Calculated properties

Formula  Space group  Case  Method  Remark  Calculated band gap E_g [eV]
InGaSe2  #156  2D sheet, layer count 2  HSE06@PBE  -  1.7
(11-20)-oriented CoCu3Al6 surface  #156  d_slab = 6.1 Å  WC  -  0.0
(100)-oriented Nb3Ge2 surface  #127  d_slab = 13.6 Å  HSE03  -  0.0
Al4B2N2As3P  #1  -  MGGAC  -  0.9
(110)-oriented Au13Cu2 surface  #2  d_slab = 7.9 Å  hybrid DFT (HSE06)  -  0.0
YWN3  #15  -  hybrid DFT (HSE06)  -  3.3
Sc6Si2C  #225  -  HSE12s  -  0.0
CsAgRuBr6  #149  -  hybrid DFT (HSE06)  doubtful: the cells may be in different spin or electronic states, so their differences needn't come from the stated change  0.2
CoPtCu4  #164  -  HSE12s  -  0.0
In3GaAlAsSb4  #6  -  DFT (LDA)  -  0.0
HfCo2Ga5  I4/mmm  -  DFT (PBEsol)  -  0.0
(100)-oriented AcOBr surface  #129  d_slab = 10.7 Å  HSE12s  -  4.8